Simulation summary

GeC [P3m1], at 20 GPa by PET-OMat-S (machine-learned potential) (remark: without LO-TO splitting) => ω_max(Γ) 844 cm-1
Ca5Tl4Sn [P4/mmm] by MACE-MPA-0 (machine-learned potential) (remark: without LO-TO splitting) => ω_max(Γ) 147 cm-1
UIr2Ge2 [I4/mmm], +2% biaxial strain parallel to (001) by CHGNet 0.3.0 (machine-learned potential) (remark: not the ground state; without LO-TO splitting) => ω_max(Γ) 244 cm-1
Co4Pt5Zn [P4/mmm] by DFT (LDA) (remark: without LO-TO splitting) => ω_max(Γ) 273 cm-1